Computed values

## hexagonal Mn₂IrCoGe₂ (P6̄m2), (0001) plane strained biaxially by +1%
DFT-PBEsol results
net magnetic moment μ: 1.01 μB/atom

## cubic TiS (F4̄3m)
DFT-PBEsol results
net magnetic moment μ: 0.31 μB/atom